Calculated properties

ωB97M-V//r2SCAN+rVV10 gives the reaction C4H10O3P* + H2O → BuPO3H2 + OH* at a full inhibitor layer of butylphosphonic acid (bound by BuPO3H2 + OH* → PC4H10O3* + H2O; 4.5 per nm²) on hydroxylated monoclinic ZrO2(-111) facet bearing 4.5 bridging OH groups per square nanometer (1.33 nm² cell) (remark: r2SCAN+rVV10 missed its lab check on layers' densities and losses; a higher saddle may lie on the way; the reference surface relaxed to a lower form) a surface reaction barrier starting from the adsorbed state of 0.89 eV and a TS energy relative to separated reactants of 0.50 eV.

r2SCAN meta-GGA predicts that aluminum on Ru sites in the RuAl(110) / Ti-terminated TiN(111) coincidence interface (one antisite atom per 1.64 nm², matched at 13:21 surface cells, rotated by 11.3°, TiN strained by 1.7% and -1.2%) (remark: this method missed its lab check; an idealized interface, with no sites tried inside the TiN; the conductor would break within itself first) has a Rice–Wang ΔW per antisite atom segregated to the TiN fracture surface (negative if embrittling) of 0.73 eV and a change in the work of separation per unit area, antisite atom on the TiN fracture surface of 0.07 J/m2.

rev-vdW-DF2 predicts that atomic H adsorbed on Ru(10-15) precovered with 1.8 PhEt per nm² (1.69 nm² cell, PhEt: ethylbenzene) (remark: this method missed its lab check on clean surfaces; the clean surface's cell may differ in width) has an adsorption energy relative to that on the clean surface (positive = destabilized) of 0.00 eV.

r2SCAN+rVV10 on rescaled PBEsol geometries predicts that the Ir(301) surface (Fm-3m, No. 225) (unreconstructed, vicinal to (100)) (remark: not checked against measurements) has a WF of 5.26 eV. When Ir (fcc, Fm-3m) is measured, the work function is 5.27 eV.

ωB97M-V//ωB97X-D3(BJ) predicts that the gas-phase abstraction Ru(EtCp)(dmpd) + CH3 → Ru(cyclo[C(CHCH3)CHCHCHCH])(dmpd) + CH4 (dmpd: 2,4-dimethylpentadienyl) has an Eckart tunnelling factor κ at 100 °C for the highest TS of 9.2, an Eckart tunnelling factor κ at 200 °C for the highest TS of 3.7, an Eckart tunnelling factor κ at 300 °C for the highest TS of 2.4 and an Eckart tunnelling factor κ at 400 °C for the highest TS of 1.9.

r2SCAN meta-GGA gives the P6₃mc phase of GaN with 2.08% of its gallium atoms replaced by silicon (9.2×10²⁰ cm⁻³) (periodic array of neutral dopants, at the undoped r2SCAN lattice, no spin-orbit coupling) (remark: the same calculation in HSE06 missed its lab check) a conductivity effective mass along c (pristine host, rigid-band model, same electron density) of 0.389 m_0 and an optical effective mass for E ⊥ c (pure host, rigid bands, equal electron count) of 0.437 m_0.

r2SCAN ΔSCF on r2SCAN+rVV10 geometries gives a Cl atom (in Cl2Hf; bonded to Hf; one of 2 alike) of reacted HfCl4 (split into Cl2Hf (on Si) and 2 × Cl (on Si)) on bare Si(100), with buckled dimers (p(2×2)) (coverage 0.85 per nm²) (remark: its lab check passed, but had no case like this; other products may be lower) a Cl 2p3/2 BE (vs. E_vac of the adsorbate-free surface, one-point calibration to experiment) of 204.11 eV.

optB88-vdW//rev-vdW-DF2 predicts that Al(hfac)(CH3)2 adsorbed on Al-terminated θ-CuAl2(001) (hfac: hexafluoroacetylacetonate) (remark: the same calculation in rev-vdW-DF2 missed its lab check) has an energy of adsorption (negative = exothermic) of -2.75 eV and an energy of formation from Al(s), CH4(g), H2O(g), HF(g) and H2(g) of 5.91 eV.

harmonic transition-state theory on r2SCAN+rVV10//rev-vdW-DF2 gives the reaction Al(CH3CH(CH2)CH3)3Cl* + Ti(CH3)Cl2* → Al(CH3CH(CH2)CH3)2Cl* + Ti(CH3CH(CH2)CH3)(CH3)Cl2* on Al-terminated γ-TiAl(110) (remark: the same calculation in rev-vdW-DF2 missed its lab check on barriers; the slab's lower magnetic state isn't used) a 300 °C reverse rate constant per site at unit coverages, log10(k/s⁻¹) of -1.4.

r2SCAN meta-GGA gives a native N interstitial (N_i) in α-GaN (charge +2, C1 but nearly Cs symmetry, local vibrational mode: the 3rd highest of 3, an asymmetric Ga-N-Ga stretch, in a phonon gap) (remark: its lab check passed, but had no case like this) a harmonic wavenumber of 382 cm^-1 and a localised-mode wavenumber in the harmonic approximation for ¹⁵N rather than ¹⁴N on the defect's N site of 373 cm^-1.

r2SCAN+rVV10 predicts that a single Cu adatom on Cu(100) with Sn in a quarter of its top layer (remark: this method missed its lab check on metal adatoms; the adatom is partly embedded, or the surface buckles under it; the added element's arrangement is assumed) has an adatom adsorption energy, E_ads = E(slab+atom) − E(slab) − E(atom) of -3.164 eV.

r2SCAN meta-GGA gives a Si vacancy near the interface of SiO2 on Si(001) (model 3) (2.0 Å into the Si from interface 2, at a site bonded to 4 Si, Fermi level at the VBM of Si, against Si) (remark: one site in one model; not checked against measurements) a ΔHf (q = +1) of 3.82 eV.